LDA run on tetragonal Hf₀.₅Zr₀.₅O₂:In,Ta (P42/nmc, 12.5% In and 12.5% Ta relative to all cations), stress-free, one quasi-random Hf12Zr12In4Ta4O64 cell (remark: not checked against measurements) finished: shortest cell edge in the pseudocubic setting = 5.024 Å, intermediate pseudocubic lattice parameter = 5.034 Å, maximum pseudocubic lattice parameter = 5.150 Å